At the r2SCAN + T-matrix and Boltzmann transport level, interstitial Mg in monoclinic HfO2 [P21/c] (charge +2, no free-carrier scattering, averaged over directions) (remark: this method missed its lab check on dopants that give free carriers; the defect's scattering is probably a little low; the host's anharmonic force constants fit less well than usual) shows a threshold defect concentration (lowering the lattice thermal conductivity at 300 K by 10%) of 4.5e+19 cm⁻³ and a threshold defect concentration (lowering the lattice thermal conductivity at 300 K by 50%) of 7.5e+20 cm⁻³.
According to PBE0-D3(BJ)//ωB97X-D3(BJ), the gas-phase ligand exchange Mo(CH2CHCH2)Cp(CO)2 + SiH2Cl2 → MoHCp(CO)2 + SiHCl2CH2CHCH2 (remark: not checked against measurements; the saddle lies below the separated products; part of the path wasn't followed, so the barrier may be higher) has an activation enthalpy at 298 K (from separated reactants, singlet path) of 133.0 kJ/mol.
At the HSE06 hybrid DFT level, Au at the Sn position in rutile SnO2 [P42/mnm] (charge -1, spin 1, about D2h symmetry, nucleus: Sn with 6 O at 2.02 to 2.08 Å, 3.2 Å from the atom with the most spin, mean of 2 alike) (remark: the ground state is unsure; the isotropic part lacks core polarization) shows a principal ¹¹⁹Sn hyperfine value (smallest in size) of 73.1 MHz, a principal ¹¹⁹Sn hyperfine value (middle in size) of 84.2 MHz and a principal ¹¹⁹Sn hyperfine value (largest in size) of 84.2 MHz.
According to optB88-vdW//rev-vdW-DF2, CH3N* → CH2N* + H*, Al/Cu-terminated θ-CuAl2(101) (remark: the same calculation in rev-vdW-DF2 missed its lab check) has an activation barrier from the adsorbed reactant of 1.41 eV.
At the r2SCAN+rVV10 level, the reaction OH(surface) + 1/2 F2(g) → F(surface) + 1/2 O2(g) + 1/2 H2(g) on GaN (10-10) slab with every top Ga bonded to one OH and every top N to one H, after swapping 1.0 OH/nm² for F (cell area 0.99 nm²) (remark: not checked against measurements) shows a mean reaction energy (from zero up to this coverage) of -0.59 eV.
According to r2SCAN meta-GGA, interstitial Ge in zinc-blende GaP [F-43m] (in the lowest form on its migration path) (remark: a rival form or path lies close; not checked against measurements) has a relaxation volume (charge 0) of 26.6 Å³.
According to RPBE//rev-vdW-DF2, the reaction NiCp(NO)* → Ni(Cp)* + NO* on Ni/Si-terminated NiSi(111) precovered with 4.3 I per nm² (1.16 nm² cell) (remark: the layer rearranges into a higher form than its reference, and a lower one may exist; a lower path, on which other bonds change too, may exist) has an activation barrier from the adsorbed reactant of 0.55 eV, an energy of the transition state relative to the gas-phase reactant of 0.59 eV and an energy of the transition state less that on the clean surface, both relative to the gas of 1.60 eV.
At the optB88-vdW//rev-vdW-DF2 level, the conversion of adsorbed HCOOH to adsorbed COOH plus adsorbed hydrogen on Ru(0001) covered beforehand by 1.3 COD per nm² (1.59 nm² cell, cod: 1,5-cyclooctadiene) (remark: the same calculation in rev-vdW-DF2 missed its lab check on clean surfaces' barriers) shows an activation barrier from the adsorbed reactant of 0.41 eV and a reverse activation barrier from the separately adsorbed products of 1.29 eV.
At the r2SCAN meta-GGA level, a freestanding [100]-oriented nanowire, 1.58 nm in diameter, of TiAl3 [I4/mmm] (D0_22, 48-atom repeat unit (Al36Ti12)) (remark: magnetic here, unlike the bulk, perhaps spuriously; functionals differ widely on its moments) shows a density of states at the Fermi level of 0.518 states/(eV atom).
According to RPBE//r2SCAN+rVV10, the reaction H(surface) + HCl(g) → Cl(surface) + H2(g) on diamond(111), with one H on each top C atom, after replacing 9.1 H per nm² by Cl (0.88 nm² cell) (remark: r2SCAN+rVV10 missed its lab check on metals) has a mean reaction energy (from zero up to this coverage) of 1.72 eV and a mean reaction energy (from 4.6 per nm² up to this coverage) of 2.40 eV.
According to binary-encounter-Bethe (BEB) theory on G0W0 levels//ωB97X-D3(BJ), gaseous Mo(NtBu)2Cl2 (name: bis(tert-butylimido)dichloromolybdenum) (remark: not checked against measurements) has a total electron-impact ionization cross section at 70 eV of 39.0 Å², a total electron-impact ionization cross section at 100 eV of 37.9 Å², a total electron-impact ionization cross section at 200 eV of 29.8 Å², a total electron-impact ionization cross section at 500 eV of 17.4 Å² and a total electron-impact ionization cross section at 1000 eV of 10.5 Å².
At the r2SCAN on HSE06 geometries level, Ag on Zn's site next to a vacancy of Zn in wurtzite ZnO [P63mc] (charge +1, spin 1, about C1 symmetry, nucleus: O with 1 Ag at 1.89 Å and 2 Zn at 1.92 to 1.93 Å, 3.67 Å from the atom with the most spin) (remark: the ground state is unsure; in a test radical the isotropic part was over 25% off the all-electron value) shows an isotropic ¹⁷O hyperfine coupling a of 0.20 MHz and an axial ¹⁷O hyperfine coupling b (A∥ = a + 2b) of -0.95 MHz.
According to r2SCAN meta-GGA, MgZnO2 (Pmc21) with Sn on 3.12% of the Zn sites (6.6×10²⁰ cm⁻³) (ordered alloy, periodic array of neutral dopants, at the undoped r2SCAN lattice, no spin-orbit coupling) (remark: not checked against measurements) has a calculated mean energy of the Sn s level in the gap (above the valence band edge) of 1.87 eV, a calculated bottom of the Sn s level in the gap (above the valence band edge) of 1.83 eV, a calculated top of the Sn s level in the gap (above the valence band edge) of 1.90 eV, a filling of the Sn s level in the gap of 100 % and a share on Sn of the Sn s level in the gap of 27 %.
At the HSE06 hybrid DFT level, a Si vacancy with 2 N in place of 2 C beside it near the interface of SiO2 on the polar faces of 4H-SiC (3.2 Å deep in 4H-SiC, interface 1, Si-face (0001) 4H-SiC/SiO2) (remark: one site in one model; the defect moves or rebonds away from this site; not checked against measurements) shows a passivation reaction energy (negative if exothermic) exchanging atoms with N2 molecules and graphite (Fermi level at mid-gap of 4H-SiC) of -5.62 eV.
According to r2SCAN with semicore states, an O atom (bonded to 1 Ga and 2 Zn at 1.82 to 2.00 Å) in amorphous ternary oxide containing gallium and zinc in a mole ratio of 1 to 1 (defect-free, melt-quenched sample 6) (remark: such values missed their lab check; a learned potential made the glass) has a quadrupole coupling C_Q of ¹⁷O of 5.41 MHz.
According to r2SCAN+rVV10, the etch step (*O)3SiF + H(g) → (*O)2SiF• + *OH (H• breaking the Si-O back bond, from the O side) on α-cristobalite SiO2(101) with a surface fluorine density of 4.9 nm⁻² (in-plane cell area of 1.63 nm²) has a zero-point correction to the activation barrier (from the adsorbed state) of 0.05 eV, a zero-point correction to the transition-state energy (relative to the separated reactants) of 0.08 eV, a zero-point correction to the adsorption energy before reaction of 0.03 eV and a zero-point correction to the reaction energy (from the separated reactants to the product) of 0.23 eV.
According to r2SCAN ΔSCF, an O atom (of a hydroxyl; neighbours Zn at 2.00 Å (which has 4 O), Zn at 2.05 Å (4 O), Zn at 2.06 Å (4 O); H at 0.980 Å; 0.98 Å from the defect) at interstitial H (charge -1; as a hydroxyl; nearest metals Zn at 2.3 Å, Zn at 2.4 Å, In at 2.4 Å, Zn at 2.5 Å and Ga at 3.3 Å) in non-crystalline In–Ga–Zn oxide with [In]:[Ga]:[Zn] = 2:1:2 (remark: a learned potential made the glass; it may ionize in a larger cell; metals trap two of the electrons, and in HSE06 such forms are almost never as stable as charge +1; without the cell's charged background, about 0.2 eV higher per unit of positive charge) has a core-level O 1s binding-energy shift (relative to its element's mean in the defect-free film) of 1.57 eV.
At the r2SCAN+rVV10 level, the reaction Zn-O + HCl → Zn-Cl + H-O of one molecule with one Zn-O bond in glassy InGaZnO4 (for one 2.05 Å bond chosen for a low-energy transition state, attacked Zn bonded to 4 O, leaving O bonded to 2 Ga and 2 Zn at 99°, 113° and 126° to that bond) (remark: a learned potential made the glass; other bonds change too; the molecule falls apart with no barrier) shows a zero-point correction to the reaction energy (from the free gas and the empty glass) of 0.16 eV.
According to ωB97X-D3(BJ), the SiI3CH3 + HI → SiI4 + CH4 protolysis transition state in the gas phase (reaction path with spin multiplicity 1) has a Si-C distance (breaking bond) of 2.12 Å, a Si-C Mayer bond order (breaking bond) of 0.65, a H-I distance (breaking bond) of 2.09 Å, a H-I Mayer bond order (breaking bond) of 0.34, a Si-I distance (forming bond) of 2.96 Å and a Si-I Mayer bond order (forming bond) of 0.52.
According to rev-vdW-DF2, SiH3SiH2SiH2 on Si-terminated tetragonal MoSi2(112) with 8.1 preadsorbed Cl atoms per nm² (A = 1.24 nm²) (remark: the surface itself rearranges; the layer rearranges into a higher form than its reference, and a lower one may exist; the layer has a lower arrangement that the search missed; may include a further rebuilding of the surface) has a shortest bond from adsorbate Si to surface Si of 2.40 Å, a Si-H bond length within the adsorbate of 1.49 Å and a Si-Si bond length within the adsorbate of 2.35 Å.
According to HISS, Sr at the La position in hexagonal La2O3 (μ_tot(q = 0) = 1 μB, μ_tot(q = -1) = 0 μB) (remark: the same atoms are lower as another defect; such values missed their lab check) has a relaxation energy (charge 0, from the geometry of charge -1) of 1.10 eV, a Huang Rhys factor (charge 0, from the geometry of charge -1) of 40, an effective phonon energy (charge 0, along the 0/-1 configuration coordinate) of 22 meV, a relaxation energy (charge -1, from the geometry of charge 0) of 1.16 eV, a Huang Rhys factor (charge -1, from the geometry of charge 0) of 41 and an effective phonon energy (charge -1, along the 0/-1 configuration coordinate) of 23 meV.
According to rev-vdW-DF2 with HSE06 band edges, interstitial Pt in rocksalt PbSe (Δμ_i = 0 for all elements, relative to the elemental phases) (remark: a lower state may be missing; not checked against measurements) has a formation energy with Fermi level in mid gap of 1.33 eV and a most stable charge with Fermi level in mid gap of 0.00 e.
According to RPBE on rescaled rev-vdW-DF2 geometries, outward diffusion of O at the Si-terminated ZrSi2(021) surface (axes c < a < b, 1.6 O atoms/nm², from its most stable site 2.58 to 5.16 Å deep to that up to 2.58 Å deep) (remark: not checked against measurements; not the effective barrier, as the route passes a lower minimum that would trap the atom) has an energy of the saddle point relative to the starting site (without zero-point energy) of 0.66 eV.
At the r2SCAN ΔSCF on r2SCAN+rVV10 geometries level, an F atom (in ClF, which has no bond to the surface; bonded to Cl) of reacted ClF3 (split into ClF (with no bond to the surface) and 2 × F (on Si)) on Si(111) surface with each outermost Si atom capped by one H atom (θ = 0.87 nm⁻²) (remark: not checked against measurements; other products may be lower) shows an initial-state part of the F 1s shift (relative to F bonded to Cl in gaseous ClF3, a mean over 3 such atoms) of -0.35 eV.
At the RPBE on r2SCAN geometries level, antimony impurity atoms dissolved in Ir [Fm-3m] (remark: the same calculation in r2SCAN missed its lab check on differences between solutes) shows an equilibrium activation energy of diffusion by vacancies, from its most stable site of 3.40 eV.
According to r2SCAN with semicore states, an In atom (bonded to 5 O at 2.06 to 2.53 Å) in amorphous ternary oxide containing indium and zinc in a mole ratio of 1 to 2 (defect-free, melt-quenched sample 7) (remark: such values missed their lab check, which had only other elements; a learned potential made the glass; the sign means little, as η is near 1) has a quadrupole coupling C_Q of ¹¹⁵In of 218 MHz.
According to TASK on r2SCAN+rVV10 geometries, a shorted capacitor of wurtzite AlN (0001) between Ru(0001) electrodes (8 cation planes thick, hcp Ru strained to fit the film, abrupt single-domain model, with 1/3 N removed for each outermost cation at its top interface) (remark: not checked against measurements; such voltages were far off in lab checks, mostly with the wrong sign) has a built-in voltage (top electron barrier minus bottom, at zero displacement field) of -1.86 V.
At the HSE06 on r2SCAN geometries level, an O atom (bonded to 4 In; 3.46 Å from the defect) at interstitial H (charge +1; as a hydroxyl; nearest metals In at 2.6 Å, In at 2.7 Å, In at 2.7 Å, Ga at 2.8 Å and In at 3.0 Å) in amorphous In-Ga-Zn oxide (In:Ga:Zn = 3:2:1) (remark: such values missed their lab check; a learned potential made the glass) shows a quadrupole coupling C_Q of ¹⁷O of 3.05 MHz.
At the r2SCAN+rVV10 level, the reaction S(g) → S(surface) on initially bare Si-Co-Si-trilayer-terminated CoSi2(111) after adsorption of 16.4 S per nm² (cell area 1.10 nm²) (remark: not checked against measurements; a rebuilt layer, which a real surface needn't reach) shows a mean reaction energy (from zero up to this coverage) of -4.11 eV.
According to rev-vdW-DF2, the reaction Hf(HN(CH3)2)(N(CH3)2)CpN* → Hf(N(CH3)2)CpN* + HN(CH3)2* on Hf/N-terminated HfN(100) (remark: this method puts whole depositions too far uphill) has a reaction energy (each species adsorbed separately) of -0.36 eV.
According to r2SCAN meta-GGA, an O atom (bonded to 3 In and 1 Zn; 3.45 Å from the defect) at an O vacancy (charge +2; the missing O was bonded to 1 In and 2 Ga; nearest metals Ga at 2.2 Å, In at 2.2 Å, Ga at 2.8 Å, Zn at 3.0 Å and In at 3.1 Å) in non-crystalline In–Ga–Zn oxide with [In]:[Ga]:[Zn] = 2:3:1 (remark: such values missed their lab check; a learned potential made the glass) has a quadrupole coupling C_Q of ¹⁷O of -2.12 MHz and a field-gradient asymmetry η of 0.50.
At the r2SCAN with semicore states level, a Ga atom (bonded to 5 O at 1.88 to 2.04 Å) in non-crystalline In–Ga–Zn oxide with [In]:[Ga]:[Zn] = 1:2:1 (defect-free, melt-quenched sample 7) (remark: such values missed their lab check; a learned potential made the glass; the sign means little, as η is near 1) shows a quadrupole coupling C_Q of ⁷¹Ga of 9.4 MHz.